amorphous InGaZnO4 of low density (5.24 g/cm³), In atom (bonded to 5 O at 2.05 to 2.29 Å), defect-free, quenched sample 2; r²SCAN with semicore states (remark: such values missed their lab check, which had only other elements; a learned potential made the glass); quadrupole coupling C_Q of ¹¹⁵In -213 MHz